With HSE06 on r²SCAN geometries, we obtain for an O atom (bonded to 2 In and 1 Zn; 3.20 Å from the defect) at an O vacancy holding one H (charge -1; as H on metal; the missing O was bonded to 1 In, 1 Ga and 1 Zn; nearest metals In at 1.8 Å, Zn at 1.9 Å, Ga at 2.1 Å, In at 2.7 Å and In at 3.5 Å) in amorphous InGaZnO4 (remark: such values missed their lab check; a learned potential made the glass; it may ionize in a larger cell; metals trap two of the electrons, and in HSE06 such forms are almost never as stable as charge +1) a C_Q (e²qQ/h) of ¹⁷O of 5.22 MHz.